First-principles data

Compound, Symmetry, Theory, Remark, Result
3R-Lu2CCl2, -, HSE06, -, high-frequency relative permittivity 5.79; optical index n 2.41; refractive index anisotropy (Δn) 0.619; sub-bandgap reflectance 0.170; optical polarizability 14.7 Å³ per formula unit
orthorhombic Ti3VO8, C222, r2SCAN+U and HSE06, has imaginary modes, high-frequency relative permittivity 5.21; optical index n 2.28; refractive index anisotropy (Δn) 0.301; sub-bandgap reflectance 0.153; optical polarizability 19.2 Å³ per formula unit; highest longitudinal-optic (LO) polar mode frequency 822 cm-1